Calculated properties

Q: What does r2SCAN meta-GGA give for orthorhombic P4PdSr3 (space group Immm)?
A: The reflection dip wavelength λ_dip is 450 nm and the reflectance at the local minimum of the reflection spectrum is 27 %.

Q: What does r2SCAN+rVV10 give for Ba2AuZnN (space group P21/m)?
A: The reflection dip wavelength λ_dip is 640 nm and the reflectance at the local minimum of the reflection spectrum is 25 %.

Q: What does r2SCAN meta-GGA give for tetragonal Ag2GaGeSr (space group I4mm)?
A: The reflection dip wavelength λ_dip is 460 nm and the reflectance at the local minimum of the reflection spectrum is 43 %.

Task: estimate the r2SCAN meta-GGA result for Cu3Sn4O12 (space group Im-3).
Answer: reflection dip wavelength λ_dip 410 nm and reflectance at the local minimum of the reflection spectrum 16 %

Q: What does r2SCAN meta-GGA give for tetragonal Cu2ScSn2 (space group I4/mmm)?
A: The reflection dip wavelength λ_dip is 440 nm and the reflectance at the local minimum of the reflection spectrum is 48 %.

Q: What does r2SCAN+rVV10 give for monoclinic NbS6Ti2 (space group C2/m)?
A: The reflection dip wavelength λ_dip is 430 nm and the reflectance at the local minimum of the reflection spectrum is 19 %.

Task: estimate the r2SCAN meta-GGA result for tetragonal Be12Mn (space group I4/mmm).
Answer: reflection dip wavelength λ_dip 540 nm and reflectance at the local minimum of the reflection spectrum 46 %

Q: What does r2SCAN+rVV10 give for tetragonal La2P3Y (space group I4/mmm)?
A: The reflection dip wavelength λ_dip is 510 nm and the reflectance at the local minimum of the reflection spectrum is 31 %.

Q: What does r2SCAN meta-GGA give for tetragonal BiCa2Ge3Pt4 (space group P-4m2)?
A: The reflection dip wavelength λ_dip is 420 nm and the reflectance at the local minimum of the reflection spectrum is 30 %.

Task: estimate the r2SCAN meta-GGA result for orthorhombic In6La5Mg (space group Immm).
Answer: reflection dip wavelength λ_dip 700 nm and reflectance at the local minimum of the reflection spectrum 60 %

Q: What does r2SCAN meta-GGA give for tetragonal In4PtZn (space group P4/mmm)?
A: The reflection dip wavelength λ_dip is 740 nm and the reflectance at the local minimum of the reflection spectrum is 67 %.

Task: estimate the r2SCAN meta-GGA result for ZrAgAuIn (space group F-43m).
Answer: reflection dip wavelength λ_dip 650 nm and reflectance at the local minimum of the reflection spectrum 46 %

Task: estimate the r2SCAN meta-GGA result for hexagonal CaCu2Zn3 (space group P6/mmm).
Answer: reflection dip wavelength λ_dip 420 nm and reflectance at the local minimum of the reflection spectrum 35 %

Q: What does r2SCAN meta-GGA give for tetragonal Ag2CaSr (space group P4/mmm)?
A: The reflection dip wavelength λ_dip is 670 nm and the reflectance at the local minimum of the reflection spectrum is 45 %.

Q: What does r2SCAN meta-GGA give for monoclinic AgPd2Te2 (space group C2/m)?
A: The reflection dip wavelength λ_dip is 490 nm and the reflectance at the local minimum of the reflection spectrum is 30 %.

Task: estimate the r2SCAN meta-GGA result for orthorhombic RhScY (space group Pnma).
Answer: reflection dip wavelength λ_dip 520 nm and reflectance at the local minimum of the reflection spectrum 45 %